{"formula": "wurtzite CdTe", "case": "neutral Cd self-interstitial (Cd_i), supercell of 36 atoms, under cadmium-rich conditions", "xc": "GGA-PBE", "remark": "doubtful: it includes the strain energy of another functional's geometry", "formation energy [eV]": 1.49}